Calculated properties

| Crystal | Symmetry | Case | experiment | Method | Remark | Result |
|---|---|---|---|---|---|---|
| Ga3As2PO12 | C2 | - | - | PBEsol | - | average ε∞ 3.017; directionally averaged long-wavelength refractive index 1.737 |
| InTe | - | sheet | - | PBE | - | ionization energy 5.06 eV |
| Zn2SnGeO6 | R3 | - | - | rigid-ion Morse (force field) | - | bulk modulus 165 GPa |
| CeIr2Si2 | I4/mmm | (100) surface, 6.1 Å film | - | PBEsol | - | electronic DOS in a window of about ±0.2 eV centered on the Fermi energy 1.744 states/eV per atom |
| InGaZnO4 | R3m | neutral In vacancy, 28-atom cell, from the pure elements | - | PBE | doubtful: it includes the strain energy of another functional's geometry | defect formation enthalpy ΔHf 8.20 eV |
| Hg4SeS3 | Pmm2 | - | - | Stillinger-Weber (force field) | - | mean atomic volume 25.8 A^3/atom |
| 2H-metallic silver | - | (0001) surface plane, 4.8 Å thick film | - | LDA+SOC | doubtful | electronic DOS in a window of about ±0.2 eV centered on the Fermi energy 0.308 states/eV per atom |
| L12 FeNi3 | Pm-3m | - | a = 3.54 Å (L1_2) | PBEsol | - | density ρ 9.069 g cm⁻³; mean nearest-neighbour distance 2.467 Å; lattice parameter a 3.489 Å; average bond length from Fe to its 12 closest atoms 2.467 Å; average bond length from Ni to its 12 closest atoms 2.467 Å |
| GeSiO4 | P21/c | (001) surface, 9.4 Å film | - | HSE06@PBE | - | E_vac − E_CBM 4.07 eV |
| LaPtGe | I41md | (110) surface, 4.6 Å film | - | PBEsol | - | electronic DOS in a window of about ±0.2 eV centered on the Fermi energy 0.566 states/eV per atom |
| Co3Al8 | C2/m | (1 0 0) surface plane, 12.1 Å thick film | - | LDA | - | γ_surf 1.12 J/m^2 |
| NiAs-type scandium monotelluride | - | substitutional sulfur on the tellurium site, 12.5% S doping, +1% biaxial strain in the (0001) plane | - | PBEsol | - | lattice parameter a 4.083 Å; cell length c 6.671 Å; average distance from the dopant site to its 6 nearest neighbors 2.633 Å; relative variation of the volume per atom -2.768 % |